Relaxed structures from a DFT study of these cases:
- an O vacancy with added H near the interface of amorphous Al2O3 on amorphous SiO2
- an O vacancy near the interface of amorphous Al2O3 on amorphous SiO2

They can include metastable forms and reference structures, such as a clean host or a free molecule. Learned potentials proposed many of the starting structures, and made any amorphous part.

A periodic cell (Al52HO147Si35, charge +3), relaxed in r2SCAN:
235
Lattice="11 0 0 0 11 0 0 0 24.3453" pbc="T T T"
Al 2.398 8.326 0.007
Al 5.345 1.012 0.085
Al 2.482 2.899 0.124
O 2.898 6.309 0.2
Si 7.106 7.369 0.218
O 4.194 8.685 0.34
O 1.04 1.941 0.375
O 4.044 2.141 0.504
Si 8.92 5.135 0.463
Al 6.037 4.765 0.577
O 2.345 10.249 0.561
Al 0.86 0.194 0.688
Al 10.526 2.803 0.852
O 9.439 1.536 1.143
O 7.682 4.327 1.23
O 6.054 6.509 1.176
Al 9.844 7.72 1.176
O 8.083 8.268 1.208
Al 3.814 10.025 1.53
O 5.125 0.192 1.706
O 9.534 6.012 1.74
O 1.864 7.947 1.673
O 2.607 3.683 1.791
Al 2.381 6.273 1.924
O 5.436 4.062 2.073
Al 4.151 2.924 2.16
Al 8.489 1.248 2.501
O 10.9 3.53 2.45
O 10.513 8.537 2.52
O 0.632 10.872 2.459
Al 7.412 9.08 2.742
O 7.486 10.821 2.729
Al 1.27 9.194 2.782
Al 5.421 6.759 2.88
Al 7.085 4.075 3.019
O 1.21 5.525 3.043
O 5.826 8.434 2.997
O 7.081 2.24 3.131
Al 10.338 5.12 3.077
O 3.069 9.887 3.125
Al 5.922 0.844 3.198
Al 1.518 3.678 3.235
O 3.684 6.416 3.184
O 4.373 1.968 3.632
Al 0.301 0.853 3.856
O 9.604 1.378 3.903
O 8.695 4.229 3.898
O 6.306 5.58 3.94
O 1.57 2.031 4.043
O 8.406 8.43 4.032
Al 10.195 8.02 4.221
O 10.131 6.285 4.389
O 0.971 8.546 4.427
O 2.814 4.041 4.473
Al 3.875 10.319 4.605
Al 3.01 5.742 4.747
O 5.557 10.872 4.657
Al 3.15 2.34 5.014
Al 9.358 2.58 5.18
O 10.715 3.699 5.41
Al 9.126 5.251 5.425
O 0.259 10.836 5.367
O 3.042 0.55 5.613
O 3.542 8.835 5.559
Al 6.142 5.964 5.738
Al 7.775 8.245 5.676
O 4.319 5.794 5.92
O 7.918 6.434 5.939
Al 1.877 8.316 5.86
O 1.838 6.569 6.015
O 6.057 7.779 6.144
O 9.855 8.462 6.103
O 7.917 10.063 6.064
Al 6.491 0.133 6.178
Al 9.644 10.496 6.243
O 8.55 3.719 6.397
Al 1.604 0.08 6.481
O 9.571 1.306 6.528
O 6.61 1.748 6.682
Al 4.713 8.614 6.828
O 3.396 3.054 6.888
O 6.059 4.625 7.032
O 10.032 5.64 7.072
Al 10.424 3.919 7.159
O 5.537 10.115 7.202
Al 7.123 3.253 7.264
O 1.693 9.466 7.303
Al 4.272 4.63 7.386
Al 9.91 7.313 7.459
O 1.19 1.317 7.638
Al 1.489 5.87 7.619
O 1.083 4.179 7.706
O 9.963 10.418 8.048
Al 2.096 2.795 8.106
Al 10.468 1.158 8.164
O 3.099 5.755 8.323
O 0.401 7.143 8.477
O 8.568 7.983 8.462
O 4.063 8.744 8.503
O 10.019 2.831 8.552
Al 2.469 9.346 8.942
Al 5.656 9.824 8.932
O 7.482 3.502 9.052
Al 8.73 9.701 9.066
O 4.531 4.095 9.229
O 7.282 10.658 9.19
Al 7.496 7.085 9.598
O 4.99 0.283 9.693
O 1.923 2.73 9.888
Al 8.978 3.049 9.914
O 6.281 8.35 9.875
Al 6.092 4.12 9.965
O 2.465 10.761 9.982
O 10.933 0.864 10.111
Al 3.302 5.153 10.064
O 6.336 5.866 10.219
Al 0.67 6.946 10.213
O 1.464 5.408 10.307
O 1.953 8.179 10.271
Al 6.587 0.87 10.409
O 8.462 1.435 10.639
O 9.385 9.853 10.705
Al 1.662 1.197 10.78
O 8.625 6.802 10.83
O 9.952 4.004 11.032
O 3.946 6.628 10.998
Si 9.704 0.388 11.087
O 6.074 2.621 11.061
Al 4.066 10.758 11.1
Al 5.571 7.353 11.2
H 10.459 8.676 11.305
Al 1.282 3.901 11.369
Si 2.966 7.847 11.546
O 10.727 7.744 11.571
O 4.025 9.045 11.61
O 3.162 4.106 11.68
O 5.89 0.036 11.863
O 3.072 0.829 12.089
O 0.889 2.248 12.182
Si 9.254 7.156 12.244
O 7.711 4.063 12.277
Si 9.313 4.306 12.529
O 10.024 0.59 12.639
Si 6.496 3.066 12.626
O 6.219 7.702 12.742
O 0.858 4.9 12.766
O 2.116 7.319 12.77
O 9.442 5.809 13.075
Si 3.669 4.007 13.249
O 5.298 3.962 13.211
O 8.684 8.309 13.172
Si 10.745 1.892 13.345
Si 6.167 0.294 13.456
O 6.913 1.758 13.47
O 9.758 3.145 13.52
Si 3.271 1.044 13.73
Si 1.661 5.969 13.653
Si 7.172 8.433 13.826
O 3.16 2.637 13.957
O 6.971 10.049 14.022
O 4.723 0.475 14.132
O 3.089 5.273 14.069
O 2.204 0.135 14.495
O 0.14 1.53 14.829
O 0.709 6.524 14.793
O 7.077 7.757 15.261
Si 1.113 0.527 15.651
Si 10.987 6.516 16.247
O 0.325 10.266 16.198
O 9.813 5.404 16.394
O 10.303 7.961 16.494
O 1.858 1.314 16.803
Si 6.888 7.822 16.884
O 5.41 7.267 17.215
O 1.164 6.239 17.29
Si 10.688 9.289 17.332
O 7.116 9.391 17.329
O 7.817 6.68 17.538
O 8.15 1.157 17.605
O 1.699 3.705 17.688
Si 8.855 5.46 17.728
O 8.194 3.966 17.905
O 3.192 8.254 17.903
O 9.461 9.98 18.086
Si 7.97 10.574 18.116
Si 1.863 2.183 18.157
Si 1.89 5.196 18.274
O 3.452 5.632 18.259
Si 4.233 7.065 18.279
O 0.705 8.904 18.501
Si 7.998 2.494 18.589
O 3.283 1.967 18.897
O 9.782 5.973 18.954
Si 2.219 8.933 18.996
O 0.723 1.629 19.192
O 6.506 2.264 19.215
O 2.655 10.453 19.201
O 7.286 10.76 19.584
O 1.157 5.207 19.724
O 4.748 7.233 19.825
Si 3.32 0.716 19.933
O 9.036 2.42 19.856
Si 6.319 0.947 20.165
O 4.828 0.368 20.26
Si 10.695 5.691 20.266
O 2.358 8.063 20.352
Si 0.76 1.293 20.802
Si 3.7 7.483 21.042
O 9.776 4.664 21.098
O 2.339 1.091 21.194
Si 9.598 3.096 21.233
O 10.891 0.021 21.274
O 10.974 6.842 21.326
O 0.079 2.527 21.584
O 6.609 1.383 21.67
O 3.422 6.17 21.926
O 4.291 8.618 22.032
O 9.827 8.898 22.201
O 8.601 2.812 22.475
Si 10.03 10.453 22.542
Si 10.966 7.806 22.6
O 8.607 0.184 22.749
Si 7.707 1.515 22.829
O 1.462 8.313 22.935
O 2.48 4.059 23.243
Si 3.453 5.329 23.294
Si 5.058 9.128 23.318
O 5.135 10.7 23.367
O 6.458 8.317 23.477
O 4.97 4.847 23.619
O 7.974 6.149 23.909
O 10.461 7.2 24.031
O 10.774 10.477 23.965
O 6.87 1.764 24.201
O 10.04 4.183 24.261

A periodic cell (Al52HO147Si35, charge +3), relaxed in r2SCAN:
235
Lattice="11 0 0 0 11 0 0 0 24.3453" pbc="T T T"
Al 5.41 1.004 0.077
Al 2.532 2.869 0.067
O 2.902 6.354 0.155
Si 7.158 7.466 0.217
O 1.057 1.944 0.327
O 4.194 8.737 0.338
Si 8.93 5.206 0.376
O 4.119 2.147 0.464
Al 6.016 4.863 0.518
O 2.351 10.329 0.578
Al 0.828 0.223 0.736
Al 10.56 2.836 0.818
O 7.662 4.384 1.071
Al 9.906 7.816 1.129
O 9.551 1.527 1.237
O 6.101 6.586 1.16
O 8.137 8.349 1.227
Al 3.822 10.074 1.535
O 9.56 6.101 1.636
O 5.187 0.184 1.71
O 2.659 3.644 1.726
O 1.894 8.027 1.654
Al 2.44 6.367 1.873
O 5.449 4.134 2.021
Al 4.212 2.935 2.115
O 10.981 3.582 2.387
O 0.649 10.89 2.524
Al 8.535 1.291 2.567
O 10.558 8.511 2.565
Al 7.497 9.083 2.818
Al 1.3 9.211 2.831
O 7.569 10.832 2.841
Al 7.123 4.087 2.878
Al 10.393 5.197 2.911
O 1.256 5.589 2.938
Al 5.488 6.78 2.888
O 7.082 2.266 3.052
Al 1.583 3.727 3.13
O 3.735 6.471 3.148
O 5.915 8.437 3.078
O 3.106 9.892 3.145
Al 5.953 0.846 3.216
O 8.779 4.362 3.503
O 4.386 1.98 3.598
Al 0.3 0.888 3.904
O 6.389 5.58 3.926
O 9.618 1.466 4.016
O 1.504 2.131 4.098
O 8.471 8.326 4.094
Al 10.263 7.929 4.251
O 2.84 4.091 4.367
O 10.218 6.181 4.418
O 1.004 8.54 4.482
Al 3.91 10.297 4.64
Al 3.052 5.775 4.7
O 5.585 10.878 4.688
Al 3.142 2.372 4.969
Al 9.032 5.006 5.11
O 0.245 10.878 5.429
Al 9.345 2.424 5.462
O 3.026 0.546 5.568
O 3.614 8.786 5.571
Al 6.199 5.856 5.73
O 10.409 3.843 5.763
O 4.386 5.734 5.83
Al 7.896 8.155 5.754
O 8.038 3.549 5.853
Al 1.933 8.34 5.915
O 8.051 6.225 6.002
O 1.963 6.585 6.095
O 7.992 9.993 6.107
Al 6.507 0.007 6.234
O 6.19 7.631 6.246
O 9.889 8.331 6.192
Al 9.698 10.462 6.364
Al 1.625 0.156 6.526
O 9.545 1.244 6.726
O 3.389 3.057 6.698
O 6.51 1.562 6.891
Al 4.749 8.451 6.859
O 6.06 4.614 7.107
Al 7.015 3.137 7.198
H 8.76 5.698 7.168
O 5.607 9.924 7.22
Al 4.297 4.567 7.282
O 1.691 9.522 7.304
Al 10.602 4.092 7.481
O 1.257 1.43 7.678
Al 10.095 7.362 7.651
O 1.292 4.311 7.772
O 9.61 5.611 7.765
Al 1.877 5.968 7.8
O 10.078 10.396 8.142
Al 2.385 2.857 8.238
Al 10.564 1.199 8.315
O 3.525 5.881 8.341
O 0.624 7.105 8.442
O 3.964 8.74 8.478
O 9.951 2.885 8.579
O 8.723 8.05 8.583
O 7.308 3.368 9.01
O 4.173 3.633 8.991
Al 2.41 9.39 8.992
Al 5.576 9.685 8.966
Al 8.825 9.768 9.186
O 7.237 10.451 9.264
Al 7.528 7.229 9.498
O 4.97 0.18 9.695
Al 5.737 3.69 9.838
O 6.081 8.066 9.77
O 1.831 2.726 9.936
Al 8.816 3.062 9.934
O 2.42 10.843 9.98
O 10.883 0.911 10.176
Al 3.634 5.327 10.163
O 1.724 5.449 10.182
Al 0.737 6.9 10.293
O 1.894 8.26 10.331
Al 6.578 0.708 10.439
O 5.557 5.335 10.387
O 8.391 1.408 10.62
O 9.316 9.917 10.825
Al 1.615 1.228 10.855
O 9.864 4.033 10.953
O 10.251 7.24 11.04
O 5.917 2.416 11.076
O 7.766 6.623 11.055
Al 4.008 10.825 11.135
Si 9.657 0.423 11.175
O 3.925 6.855 11.18
Al 1.442 3.936 11.295
Al 5.737 6.941 11.321
O 3.28 4.128 11.665
Si 2.891 8.014 11.671
O 3.709 9.322 11.927
O 5.864 10.925 11.886
O 3.088 1.001 12.069
O 7.685 3.875 12.102
Si 9.039 7.059 12.081
O 0.892 2.309 12.226
Si 9.247 4.28 12.455
Si 6.445 2.978 12.586
O 0.845 4.945 12.607
O 9.987 0.695 12.706
O 1.872 7.376 12.725
O 6.036 7.699 12.84
O 9.238 5.77 13.016
O 8.567 8.259 13.024
O 5.337 3.941 13.247
Si 3.707 4.054 13.263
O 6.893 1.691 13.446
Si 10.746 1.986 13.383
Si 6.125 0.237 13.47
O 9.746 3.226 13.529
Si 1.587 5.983 13.58
Si 3.256 1.123 13.722
Si 7.122 8.394 13.818
O 3.163 2.715 13.999
O 3.058 5.349 13.984
O 4.687 0.51 14.131
O 6.921 10.006 14.074
O 2.158 0.222 14.452
O 0.627 6.404 14.764
O 0.129 1.641 14.881
O 7.161 7.726 15.268
Si 1.088 0.577 15.639
O 0.297 10.291 16.129
Si 10.96 6.496 16.231
O 9.779 5.406 16.426
O 10.318 7.963 16.46
O 1.846 1.283 16.838
Si 6.91 7.835 16.875
O 5.417 7.296 17.177
O 1.157 6.242 17.262
Si 10.701 9.305 17.277
O 7.125 9.41 17.315
O 8.166 1.176 17.615
O 7.808 6.707 17.597
O 1.748 3.71 17.665
Si 8.843 5.484 17.766
O 3.229 8.325 17.89
O 8.19 3.99 17.96
O 9.48 9.988 18.052
Si 7.992 10.582 18.1
Si 1.899 2.194 18.161
Si 1.905 5.211 18.239
O 3.456 5.682 18.224
Si 4.246 7.109 18.249
O 0.737 8.949 18.441
Si 8.021 2.502 18.61
O 3.336 1.977 18.873
O 9.794 6.008 18.972
Si 2.235 8.981 18.976
O 0.78 1.683 19.245
O 6.54 2.264 19.258
O 2.641 10.496 19.262
O 7.329 10.752 19.582
O 1.175 5.203 19.694
O 4.76 7.256 19.8
Si 3.368 0.754 19.941
O 9.079 2.419 19.865
O 4.867 0.355 20.25
Si 6.361 0.927 20.174
Si 10.729 5.702 20.257
O 2.369 8.088 20.32
Si 0.844 1.351 20.852
Si 3.703 7.497 21.01
O 9.807 4.682 21.098
O 2.435 1.198 21.22
Si 9.623 3.115 21.235
O 0.044 6.84 21.324
O 0.063 0.043 21.384
O 0.097 2.552 21.628
O 6.648 1.329 21.692
O 3.377 6.177 21.869
O 4.325 8.59 22.034
O 9.892 8.927 22.149
O 8.6 2.848 22.464
Si 0.038 7.847 22.557
Si 10.119 10.457 22.574
O 8.721 0.232 22.735
Si 7.762 1.515 22.823
O 1.524 8.401 22.877
O 2.498 4.068 23.225
Si 3.435 5.364 23.249
Si 5.058 9.166 23.308
O 5.084 10.739 23.337
O 6.494 8.433 23.507
O 4.969 4.924 23.557
O 8.032 6.285 23.852
O 10.562 7.275 24.008
O 10.759 10.389 24.062
O 6.961 1.7 24.221
O 10.049 4.214 24.234
Al 2.397 8.438 24.329

A periodic cell (Al52HO147Si35, charge +3), relaxed in r2SCAN:
235
Lattice="11 0 0 0 11 0 0 0 24.3453" pbc="T T T"
Al 5.444 1.004 0.088
Al 2.564 2.878 0.102
O 2.958 6.318 0.171
Si 7.173 7.397 0.244
O 1.102 1.949 0.371
Si 8.972 5.134 0.441
O 4.23 8.731 0.352
O 4.119 2.108 0.505
O 2.325 10.271 0.543
Al 6.098 4.827 0.557
Al 0.833 0.212 0.702
Al 10.603 2.821 0.86
Al 9.966 7.701 1.123
O 9.565 1.521 1.208
O 7.725 4.33 1.182
O 8.186 8.277 1.216
O 6.132 6.584 1.266
Al 3.793 10.113 1.476
O 1.935 7.93 1.639
O 5.201 0.144 1.691
O 9.625 6.022 1.692
O 2.686 3.681 1.761
Al 2.497 6.283 1.922
O 5.485 4.065 2.006
Al 4.223 2.91 2.157
O 10.998 3.587 2.429
Al 8.539 1.238 2.52
O 10.623 8.453 2.495
O 0.653 10.84 2.471
Al 1.338 9.172 2.747
O 7.555 10.777 2.748
Al 7.71 9.056 2.781
Al 7.14 4.011 2.984
Al 5.546 6.622 3.001
O 7.105 2.196 3.08
Al 10.341 5.118 3.07
O 1.372 5.548 3.129
O 3.137 9.848 3.09
Al 5.942 0.792 3.22
Al 1.6 3.656 3.199
O 3.788 6.449 3.19
O 4.424 1.921 3.618
O 6.368 8.107 3.568
O 8.756 4.367 3.701
Al 0.317 0.813 3.877
O 9.62 1.349 3.947
O 1.597 1.996 4.004
O 6.25 5.333 4.004
O 8.721 8.537 4.102
Al 10.374 7.927 4.254
O 2.867 3.986 4.446
O 1.094 8.503 4.372
O 10.237 6.19 4.48
Al 3.842 10.22 4.64
O 5.556 10.657 4.567
Al 2.927 5.721 4.698
Al 3.169 2.29 5.001
Al 7.374 8.072 5.221
Al 9.372 2.301 5.407
Al 9.026 5.128 5.36
O 0.261 10.796 5.39
O 3.04 0.505 5.601
O 10.694 3.441 5.593
O 3.457 8.766 5.613
O 7.836 6.399 5.727
Al 6.066 5.767 5.785
O 4.242 5.67 5.891
Al 1.738 8.302 5.943
O 8.3 3.556 6.085
O 1.809 6.543 6.085
O 7.884 9.698 6.13
Al 6.507 10.865 6.094
O 10.27 8.378 6.198
O 6.551 1.524 6.323
O 5.944 7.569 6.327
Al 9.665 10.198 6.319
Al 1.602 0.074 6.499
O 9.442 1.017 6.644
O 3.35 2.971 6.877
Al 4.591 8.481 6.908
O 5.966 4.388 6.978
Al 6.998 2.974 7.05
O 9.768 5.479 7.11
Al 10.559 3.927 7.25
O 5.459 10.003 7.15
Al 4.221 4.548 7.362
Al 10.008 7.155 7.413
O 1.643 9.49 7.358
O 1.145 1.29 7.668
Al 1.684 5.905 7.747
H 7.852 8.086 7.685
O 1.187 4.23 7.785
Al 10.43 1.029 8.225
Al 2.108 2.741 8.154
O 9.947 10.241 8.163
O 3.312 5.883 8.348
O 9.98 2.764 8.485
O 0.419 7.003 8.47
O 8.45 7.883 8.45
O 3.954 8.799 8.548
O 7.279 2.85 8.849
Al 5.545 9.865 8.891
Al 2.368 9.355 9.001
O 7.202 10.658 9.129
O 4.396 3.967 9.201
Al 8.661 9.725 9.215
O 6.742 5.396 9.49
Al 7.237 6.972 9.643
O 4.943 0.326 9.702
Al 6.051 3.848 9.681
Al 8.842 2.977 9.79
O 6.128 8.359 9.796
O 1.89 2.675 9.916
O 2.406 10.756 10.047
Al 3.455 5.24 10.109
O 10.85 0.807 10.155
O 1.608 5.416 10.245
Al 0.599 6.873 10.26
O 1.933 8.115 10.281
Al 6.575 0.909 10.386
O 8.407 1.451 10.699
Al 1.576 1.176 10.833
O 9.662 4.105 10.847
O 9.13 9.916 10.855
O 10.17 7.381 11.039
O 5.995 2.641 11.057
O 4.186 6.689 11.077
Al 4.027 10.811 11.115
Si 9.617 0.393 11.187
Al 1.402 3.912 11.329
O 7.59 7.168 11.32
Si 3.016 7.796 11.5
Al 5.689 7.948 11.527
O 4.045 9.063 11.587
O 3.201 4.141 11.702
O 5.912 0.037 11.879
O 3.027 0.845 12.122
O 0.853 2.317 12.157
Si 9.003 7.276 12.174
O 7.558 4.189 12.274
Si 9.162 4.399 12.392
Si 6.391 3.17 12.603
O 0.791 4.952 12.631
O 10.017 0.661 12.707
O 2.076 7.307 12.685
O 9.285 5.891 12.946
O 6.055 8.242 13.153
Si 10.701 2.02 13.329
Si 3.625 4.046 13.3
O 5.235 4.045 13.286
O 8.73 8.419 13.268
O 9.689 3.255 13.381
Si 6.184 0.39 13.477
O 6.828 1.884 13.459
Si 1.556 5.99 13.589
Si 3.251 1.06 13.759
O 3.136 2.654 13.977
Si 7.31 8.728 14.041
O 4.706 0.468 14.123
O 2.948 5.279 14.09
O 7.175 10.36 14.18
O 2.153 0.191 14.525
O 0.596 6.562 14.714
O 0.151 1.729 14.822
O 7.311 8.008 15.455
Si 1.049 0.649 15.644
Si 10.944 6.597 16.204
O 0.191 10.425 16.177
O 9.742 5.522 16.394
O 10.32 8.059 16.495
O 1.828 1.355 16.828
Si 6.936 7.949 17.028
O 1.152 6.284 17.209
O 5.445 7.351 17.195
Si 10.682 9.395 17.328
O 1.71 3.762 17.647
O 7.065 9.499 17.559
O 8.171 1.238 17.695
O 7.825 6.79 17.713
Si 8.847 5.543 17.767
O 8.184 4.051 17.932
O 3.223 8.331 17.89
Si 1.874 2.254 18.158
Si 1.909 5.265 18.194
O 3.469 5.702 18.155
Si 4.253 7.127 18.237
O 9.467 10.031 18.155
Si 7.998 10.671 18.247
O 0.758 9.029 18.452
Si 8.017 2.594 18.644
O 3.307 2.049 18.884
O 9.834 5.973 18.971
Si 2.26 9.025 18.98
O 0.75 1.732 19.23
O 2.708 10.538 19.206
O 6.536 2.379 19.3
O 1.238 5.283 19.676
O 7.379 10.905 19.74
O 4.755 7.248 19.796
Si 3.364 0.808 19.93
O 9.078 2.545 19.894
Si 6.349 1.066 20.249
O 4.868 0.461 20.274
Si 10.783 5.74 20.251
O 2.401 8.157 20.342
Si 0.808 1.347 20.824
Si 3.719 7.511 21.017
O 2.394 1.181 21.201
O 9.928 4.731 21.172
O 0.057 6.947 21.245
O 10.994 0.027 21.267
Si 9.649 3.175 21.282
O 0.086 2.52 21.663
O 6.575 1.508 21.769
O 3.411 6.19 21.889
O 4.356 8.59 22.048
O 9.852 8.942 22.177
O 8.605 2.922 22.498
Si 0.011 7.859 22.549
Si 10.077 10.496 22.509
O 8.678 0.287 22.653
Si 7.759 1.591 22.848
O 1.499 8.364 22.924
O 2.606 4.041 23.225
Si 3.52 5.353 23.256
Si 5.103 9.146 23.324
O 5.175 10.717 23.349
O 6.513 8.358 23.53
O 5.067 4.968 23.577
O 7.998 6.164 23.919
O 10.497 7.191 23.948
O 10.76 10.494 23.965
O 6.991 1.728 24.273
O 10.096 4.178 24.252
Al 2.45 8.315 24.327

A periodic cell (Al52HO147Si35, charge +2, net moment 1 μB), relaxed in r2SCAN:
235
Lattice="11 0 0 0 11 0 0 0 24.3453" pbc="T T T"
Al 5.389 1.017 0.093
Al 2.524 2.908 0.092
O 2.908 6.343 0.155
Si 7.168 7.427 0.224
O 4.214 8.719 0.318
O 1.064 1.97 0.369
Si 8.961 5.18 0.447
O 4.084 2.147 0.488
Al 6.059 4.812 0.562
O 2.386 10.31 0.566
Al 0.883 0.231 0.728
Al 10.556 2.842 0.868
O 9.5 1.56 1.226
O 7.71 4.374 1.177
O 6.107 6.553 1.154
Al 9.907 7.768 1.181
O 8.146 8.324 1.217
Al 3.856 10.048 1.54
O 1.88 8.001 1.641
O 5.189 0.194 1.707
O 2.651 3.711 1.731
O 9.597 6.065 1.705
Al 2.416 6.33 1.881
O 5.476 4.086 2.041
Al 4.191 2.954 2.142
O 10.946 3.604 2.434
O 0.656 10.884 2.495
Al 8.536 1.304 2.59
O 10.559 8.525 2.568
Al 7.486 9.109 2.782
Al 1.303 9.204 2.815
O 7.549 10.855 2.796
Al 5.468 6.794 2.867
Al 7.153 4.125 3.001
O 1.273 5.586 3.032
O 5.895 8.461 2.982
O 7.108 2.286 3.136
Al 10.331 5.175 3.081
O 3.724 6.476 3.12
O 3.109 9.88 3.127
Al 5.954 0.865 3.228
Al 1.566 3.72 3.163
O 4.402 1.969 3.596
O 8.767 4.412 3.76
Al 0.324 0.87 3.9
O 6.332 5.596 3.9
O 9.634 1.425 4.005
O 1.573 2.078 4.01
O 8.469 8.412 4.065
Al 10.256 7.988 4.282
O 2.86 4.069 4.367
O 10.254 6.251 4.498
O 1.017 8.571 4.459
Al 3.894 10.299 4.628
Al 3.001 5.778 4.66
O 5.58 10.836 4.66
Al 3.164 2.36 4.964
Al 9.409 2.431 5.439
O 0.276 10.89 5.434
Al 9.147 5.152 5.456
O 3.043 0.556 5.569
O 10.688 3.626 5.615
O 3.559 8.832 5.589
Al 6.174 5.934 5.703
Al 7.797 8.184 5.691
O 4.342 5.758 5.793
O 7.948 6.394 5.899
Al 1.886 8.356 5.919
O 8.302 3.621 6.134
O 1.932 6.598 6.06
O 6.061 7.733 6.118
O 7.978 9.987 6.123
Al 6.506 0.005 6.203
O 9.962 8.426 6.167
Al 9.712 10.405 6.386
Al 1.643 0.167 6.529
O 9.565 1.217 6.721
O 6.528 1.618 6.681
O 3.427 3.03 6.69
Al 4.706 8.527 6.868
O 6.029 4.59 6.996
Al 7.007 3.159 7.154
Al 4.283 4.589 7.217
O 9.945 5.549 7.199
Al 10.74 4.006 7.315
O 1.689 9.541 7.322
O 5.591 9.988 7.252
Al 10.056 7.253 7.519
O 1.289 1.425 7.707
Al 1.848 5.967 7.739
O 1.387 4.276 7.794
Al 2.45 2.852 8.25
O 10.068 10.397 8.18
Al 10.573 1.175 8.283
O 3.507 5.899 8.31
O 0.615 7.107 8.425
O 3.97 8.758 8.509
O 10.03 2.915 8.583
O 8.804 7.973 8.593
O 7.207 3.225 8.989
O 4.158 3.647 8.992
Al 2.411 9.4 8.987
Al 5.644 9.651 8.986
Al 7.497 6.911 9.227
Al 8.838 9.65 9.201
O 7.287 10.46 9.3
O 5.004 0.161 9.719
O 6.171 8.037 9.695
Al 8.76 2.987 9.771
Al 5.696 3.667 9.865
O 1.887 2.729 9.963
O 2.441 10.849 9.987
Al 3.67 5.392 10.116
O 10.9 0.922 10.175
O 1.758 5.46 10.227
Al 0.769 6.927 10.218
O 5.543 5.306 10.425
O 1.89 8.291 10.353
Al 6.595 0.688 10.463
H 9.876 5.031 10.608
O 8.421 1.44 10.654
Al 1.622 1.226 10.837
O 9.36 9.895 10.838
O 9.569 4.164 10.944
O 7.757 6.674 11.007
O 10.271 7.041 11.033
O 5.914 2.421 11.145
O 3.972 6.913 11.128
Al 4.005 10.815 11.132
Si 9.684 0.406 11.159
Al 5.828 6.997 11.231
Al 1.582 3.937 11.32
O 3.332 4.133 11.737
Si 2.913 8.017 11.672
O 5.87 10.915 11.916
Si 8.988 7.089 12.024
O 3.683 9.345 11.979
O 3.087 1.001 12.076
O 0.886 2.325 12.202
O 7.544 3.949 12.337
Si 9.066 4.331 12.614
O 0.829 4.912 12.591
O 10.008 0.684 12.697
Si 6.359 2.939 12.685
O 1.917 7.345 12.732
O 6.045 7.707 12.811
O 8.577 8.296 12.997
O 9.194 5.834 13.05
Si 10.758 1.981 13.354
O 5.263 3.841 13.429
Si 3.654 4.02 13.352
Si 6.102 0.208 13.501
O 6.881 1.655 13.507
O 9.738 3.215 13.482
Si 1.555 5.968 13.565
Si 3.221 1.09 13.727
Si 7.125 8.387 13.794
O 3.056 2.671 14.04
O 2.984 5.307 14.064
O 6.896 9.983 14.117
O 4.659 0.501 14.153
O 2.116 0.176 14.442
O 0.566 6.417 14.722
O 0.121 1.66 14.865
O 7.179 7.698 15.243
Si 1.067 0.582 15.629
Si 10.944 6.507 16.205
O 0.259 10.324 16.163
O 9.765 5.415 16.415
O 10.31 7.975 16.459
O 1.853 1.303 16.804
Si 6.909 7.828 16.844
O 5.411 7.301 17.149
O 1.157 6.243 17.217
Si 10.689 9.306 17.295
O 7.128 9.405 17.285
O 8.176 1.167 17.606
O 7.792 6.702 17.591
O 1.729 3.722 17.658
Si 8.838 5.49 17.762
O 8.195 3.989 17.948
O 3.219 8.313 17.876
Si 1.887 2.201 18.137
O 9.466 9.966 18.087
Si 7.981 10.574 18.091
Si 1.896 5.227 18.218
O 3.452 5.681 18.201
Si 4.247 7.106 18.231
O 0.733 8.934 18.447
Si 8.02 2.499 18.598
O 3.316 1.984 18.863
O 9.79 6.027 18.961
Si 2.237 8.97 18.972
O 0.757 1.68 19.201
O 6.529 2.263 19.22
O 2.648 10.492 19.216
O 7.291 10.747 19.558
O 1.17 5.247 19.674
O 4.769 7.254 19.778
Si 3.346 0.752 19.921
O 9.067 2.421 19.857
O 4.846 0.377 20.247
Si 6.344 0.937 20.157
Si 10.722 5.726 20.254
O 2.392 8.091 20.321
Si 0.806 1.344 20.81
Si 3.735 7.505 21.011
O 9.802 4.687 21.071
O 2.39 1.166 21.189
Si 9.619 3.122 21.227
O 10.974 0.055 21.297
O 0.021 6.855 21.334
O 0.099 2.562 21.593
O 6.653 1.356 21.659
O 3.444 6.187 21.884
O 4.36 8.621 22.004
O 9.887 8.939 22.176
O 8.603 2.853 22.454
Si 0.028 7.853 22.585
Si 10.098 10.485 22.554
O 8.684 0.233 22.745
Si 7.742 1.534 22.819
O 1.526 8.384 22.883
O 2.533 4.069 23.206
Si 3.48 5.36 23.265
Si 5.092 9.155 23.306
O 5.151 10.728 23.347
O 6.508 8.378 23.49
O 5.005 4.902 23.592
O 8.057 6.233 23.894
O 10.554 7.282 24.033
O 10.817 10.488 23.991
O 6.912 1.767 24.189
O 10.065 4.204 24.245
Al 2.413 8.412 24.334
